formula & space group & case & method & result \\
\hline
CdReMn₂Ge₂ & Cccm, orthorhombic & - & optB86b-vdW & density of states within about 0.4 eV of the Fermi energy 0.831 states/eV per atom; near-EF spin polarization -9.81 %; maximum local spin moment 2.895 Bohr magnetons \\
Pt₃PdSr₂Sb₄ & P4̄m2, tetragonal & neutral palladium antisite on the antimony site (PdSb) (site 3 of 3), 30-atom host supercell & GGA-PBEsol & density of states within about 0.4 eV of the Fermi energy 0.474 states/eV per atom \\